DFT results

K3VO2S2 in P21/c was studied in DFT-r2SCAN, where its per-atom electron population of the occupied K(3p) states equals 6.0, its occupied K 3p band center relative to the valence band maximum equals -12.38 eV, its per-atom electron population of the occupied V(3d) states equals 3.3, its occupied V 3d band center relative to the valence band maximum equals -2.85 eV, its per-atom electron population of the occupied O(2p) states equals 4.8 and its occupied O 2p band center relative to the valence band maximum equals -2.61 eV.
Rh₃BaGeB in Cmcm was studied in DFT-r2SCAN, where its per-atom electron population of the occupied Ge(4p) states equals 2.8, its band center ε_4p − EF of occupied Ge states equals -3.09 eV, its per-atom electron population of the occupied B(2p) states equals 2.3 and its band center ε_2p − EF of occupied B states equals -4.18 eV.
Within DFT-r2SCAN, RbHIF₇ in P1̄ is found to have a per-atom electron population of the occupied F(2p) states of 5.5 and an occupied F 2p band center relative to the valence band maximum of -2.73 eV.
Within r2SCAN+rVV10, Bi₂ZnMgBa in P3m1 is found to have a per-atom electron population of the occupied Bi(6p) states of 4.8 and a band center ε_6p − EF of occupied Bi states of -2.10 eV.
Within r2SCAN+rVV10, AgReBr6 in R-3 is found to have a per-atom electron population of the occupied Ag(4d) states of 9.8, a band center ε_4d − EF of occupied Ag states of -2.93 eV, a per-atom electron population of the occupied Re(5d) states of 5.2, a band center ε_5d − EF of occupied Re states of -3.39 eV, a per-atom electron population of the occupied Br(4p) states of 5.3 and a band center ε_4p − EF of occupied Br states of -2.69 eV.
Within DFT-r2SCAN, IrRu₂ZrB in P4/mmm is found to have a per-atom electron population of the occupied Zr(4d) states of 2.7, a band center ε_4d − EF of occupied Zr states of -2.91 eV, a per-atom electron population of the occupied Ru(4d) states of 7.3, a band center ε_4d − EF of occupied Ru states of -2.77 eV, a per-atom electron population of the occupied Ir(5d) states of 7.8 and a band center ε_5d − EF of occupied Ir states of -3.66 eV.
Within DFT-r2SCAN, AuRh₂Ge₄ in R3̄m is found to have a per-atom electron population of the occupied Rh(4d) states of 8.4, a band center ε_4d − EF of occupied Rh states of -3.02 eV, a per-atom electron population of the occupied Au(5d) states of 9.5, a band center ε_5d − EF of occupied Au states of -5.19 eV, a per-atom electron population of the occupied Ge(4s) states of 1.5 and a band center ε_4s − EF of occupied Ge states of -8.83 eV.
Within DFT-r2SCAN, SnRu₂Mg in Fm3̄m is found to have a per-atom electron population of the occupied Ru(4d) states of 7.8, a band center ε_4d − EF of occupied Ru states of -1.69 eV, a per-atom electron population of the occupied Sn(5s) states of 1.3, a band center ε_5s − EF of occupied Sn states of -8.19 eV, a per-atom electron population of the occupied Sn(5p) states of 2.8 and a band center ε_5p − EF of occupied Sn states of -3.67 eV.